Computed values

compound	space group	theory	result
TlPd2Se3	P-3m1, trigonal	r²SCAN+rVV10	D_calc 8.04 g/cc; ΔE vs. competing phases -49 meV atom⁻¹; cohesion energy 3.67 eV/atom
AcOsN2	P4/mmm	DFT (PBEsol)	D_calc 12.40 g/cc; density of states at the Fermi level 0.30 per eV per atom
RbCdAs	P4/nmm, tetragonal	r²SCAN+rVV10	D_calc 5.24 g/cc; ΔE vs. competing phases -97 meV atom⁻¹; cohesion energy 2.28 eV/atom
KTaOF4	Immm	DFT (r2SCAN)	D_calc 3.97 g/cc; ΔE vs. competing phases 24 meV atom⁻¹; cohesion energy 5.57 eV/atom
TlCrSe2	P-3m1, trigonal	r²SCAN+rVV10	D_calc 7.39 g/cc; cohesion energy 3.60 eV/atom; density of states at the Fermi level 0.053 per eV per atom
MgHg2Se3	P3m1	optB86b-vdW	D_calc 6.39 g/cc; ΔE vs. competing phases 35 meV atom⁻¹
Cd4PdS4	P-43m, cubic	DFT (r2SCAN)	D_calc 5.29 g/cc; ΔE vs. competing phases 209 meV atom⁻¹; cohesion energy 2.77 eV/atom; density of states at the Fermi level 0.13 per eV per atom
LuOs2Si2	I4/mmm, tetragonal	DFT (PBEsol)	D_calc 12.65 g/cc; density of states at the Fermi level 0.54 per eV per atom
HgSb2	P-3m1, trigonal	DFT (PBEsol)	D_calc 8.86 g/cc; density of states at the Fermi level 0.36 per eV per atom
Cs3Rh6Bi2As4	I4mm, tetragonal	DFT (r2SCAN)	D_calc 7.43 g/cc; ΔE vs. competing phases 2 meV atom⁻¹; cohesion energy 3.99 eV/atom; density of states at the Fermi level 0.30 per eV per atom
SbOBr (antimonyl bromide)	P21/m, monoclinic	r²SCAN+D4	D_calc 4.84 g/cc; ΔE vs. competing phases 22 meV atom⁻¹
HfNi4P2	P42/mnm, tetragonal	DFT (PBEsol)	D_calc 9.57 g/cc; density of states at the Fermi level 0.81 per eV per atom
Zr3CdAl	Cmcm, orthorhombic	DFT (r2SCAN)	D_calc 6.55 g/cc; cohesion energy 4.63 eV/atom; density of states at the Fermi level 0.762 per eV per atom
Pt3Bi2	R-3m, rhombohedral	r²SCAN+rVV10	D_calc 15.77 g/cc; ΔE vs. competing phases 39 meV atom⁻¹; cohesion energy 4.87 eV/atom; density of states at the Fermi level 0.38 per eV per atom
Ba2CaLaSb3	Cc, monoclinic	r²SCAN+rVV10	D_calc 5.38 g/cc; ΔE vs. competing phases 25 meV atom⁻¹; cohesion energy 4.10 eV/atom
Rb4Hg3Sn3F18	C2/m	r²SCAN+rVV10	D_calc 5.71 g/cc; ΔE vs. competing phases 13 meV atom⁻¹; cohesion energy 3.78 eV/atom